First-principles data

We ran LAK on r2SCAN geometries on an O atom (neighbours Ga at 1.83 Å (which has 4 O), Zn at 1.96 Å (3 O), In at 2.09 Å (5 O); 2.73 Å from the defect) at interstitial H (charge -1; as H on metal; nearest metals Zn at 1.6 Å, In at 1.9 Å, In at 3.0 Å, In at 3.4 Å and In at 3.5 Å) in amorphous indium gallium zinc oxide with an atomic ratio of In:Ga:Zn = 3:1:1 (remark: such values missed their lab check; a learned potential made the glass; usually not the lowest form at this charge; the sign means little, as η is near 1) and found that its ¹⁷O quadrupole coupling C_Q (eQV_zz/h) is 4.02 MHz and its quadrupole asymmetry parameter η is 0.91.

We ran LAK on r2SCAN geometries on an O atom (bonded to 1 In, 1 Ga and 1 Zn; to 2 In and 1 Zn without the defect; 3.59 Å from the defect) at an O vacancy holding one H (charge -1; as H on metal; the missing O was bonded to 3 In and 1 Zn; nearest metals Zn at 2.1 Å, In at 2.3 Å, In at 2.5 Å, In at 2.5 Å and In at 2.8 Å) in amorphous InGaZnO4 of low density (5.53 g/cm³) (remark: such values missed their lab check; a learned potential made the glass; it may ionize in a larger cell; metals trap two of the electrons, and in HSE06 such forms are almost never as stable as charge +1) and found that its ¹⁷O quadrupole coupling C_Q (eQV_zz/h) is 3.29 MHz.